Calculated properties

Calculations on single Pb atom on free-standing monolayer 1H-WS₂ with a V_WS6 vacancy complex (one W and its six S neighbours missing) (at its final position after adsorption) with r2SCAN+rVV10 (remark: this method missed its lab check) yield a distance from the sheet's mid-plane of 0.00 Å.

With r2SCAN+rVV10, we obtain for one Sc atom on defect-free freestanding single-layer 1H-MoTe₂ (activated state for permeation through the membrane) a distance from the sheet's mid-plane of 2.31 Å, a net Bader charge of Sc of 1.44 e, an atomic moment of scandium by Hirshfeld analysis of 0.01 μ_B, a net spin magnetization of 1 μ_B, a minimum Sc–Te separation of 2.57 Å and a minimum Sc–Mo separation of 2.71 Å.

Calculations on a single W adatom on freestanding graphene with one C vacancy, lattice expanded 2% in both in-plane directions (at its final position after adsorption) with r2SCAN+rVV10 (remark: this method missed its lab check) yield a distance from the sheet's mid-plane of 1.27 Å.

Calculations on one W atom on free-standing pristine monolayer 1H-MoTe2 (at its deepest site) with r2SCAN+rVV10 yield a distance from the sheet's mid-plane of 0.00 Å, a net Bader charge of W of 0.63 e, an atomic moment of tungsten by Hirshfeld analysis of 0.00 μ_B, a net spin magnetization of 0 μ_B, a minimum W–Mo separation of 2.60 Å and a minimum W–Te separation of 2.70 Å.

Calculations on isolated Cr atom on a suspended pristine GaS monolayer (at its final position after adsorption) with r2SCAN+rVV10 (remark: this method missed its lab check) yield a distance from the sheet's mid-plane of 2.96 Å.

With r2SCAN+rVV10, we obtain for one Cu atom on free-standing pristine monolayer 1H-MoS2, at 4% biaxial tension (where it lands) (remark: this method missed its lab check) a distance from the sheet's mid-plane of 2.60 Å.

With r2SCAN+rVV10, we obtain for Au/1H-WSe₂ free-standing monolayer with one Se2 double vacancy, both Se atoms of a column removed (one Au atom) (activated state for permeation through the membrane) a distance from the sheet's mid-plane of 1.25 Å, a net Bader charge of Au of -0.54 e, an atomic moment of gold by Hirshfeld analysis of 0.03 μ_B, a net spin magnetization of 1 μ_B, a minimum Au–W separation of 2.57 Å and an energy required to deform the sheet of 4.04 eV.

Calculations on one Pd atom on free-standing monolayer graphene with a single-hexagon pore of six missing atoms (at its final position after adsorption) with r2SCAN+rVV10 (remark: this method missed its lab check) yield a distance from the sheet's mid-plane of 0.01 Å.

With r2SCAN+rVV10, we obtain for Al/1H-MoTe₂ free-standing monolayer with one Te2 double vacancy, both Te atoms of a column removed (one Al atom) (activated state for permeation through the membrane) a distance from the sheet's mid-plane of 0.56 Å, a net Bader charge of Al of 1.22 e, an atomic moment of aluminum by Hirshfeld analysis of 0.02 μ_B, a net spin magnetization of 1 μ_B, a minimum Al–Mo separation of 2.45 Å and an energy required to deform the sheet of 2.59 eV.

Calculations on one Ni atom on free-standing monolayer h-BN with a single B vacancy, at 4% biaxial tension (at its final position after adsorption) with r2SCAN+rVV10 (remark: this method missed its lab check) yield a distance from the sheet's mid-plane of 0.58 Å.

With r2SCAN+rVV10, we obtain for one Pt atom on free-standing graphene with a divacancy whose 4 rim atoms are each terminated by one H (at its final position after adsorption) (remark: this method missed its lab check) a distance from the sheet's mid-plane of 2.19 Å.

Calculations on one He atom on free-standing pristine monolayer 1T-HfS2 (transition-state structure for through-plane transport) with r2SCAN+rVV10 (remark: bonds of the sheet break open) yield a distance from the midplane of the sheet of 0.27 Å, a net Bader charge of helium of -0.09 e, a minimum guest-to-sheet helium–hafnium distance r_min of 2.00 Å, an average in-plane displacement of the opening's nearest atoms away from the guest of 0.33 Å, a greatest distance by which a membrane atom is displaced of 0.74 Å and a host-sheet strain energy E_strain of 1.29 eV.

With r2SCAN+rVV10, we obtain for one Rh atom on free-standing pristine monolayer 1H-MoTe2 (where it lands) (remark: this method missed its lab check) a distance from the sheet's mid-plane of 2.91 Å.